Calculated properties

compound  symmetry  case  method  result
CdHgSeTe  Pmm2  neutral antisite tellurium on the mercury sublattice, 32-atom cell  GGA-PBEsol  net spin moment of the cell 1.92 μB; largest spin moment on one atom 0.427 μB
(100)-oriented D022 TaAl3 surface  -  5.8 Å film  GGA-PBEsol  density of states within about 0.2 eV of the Fermi level 0.608 states/eV per atom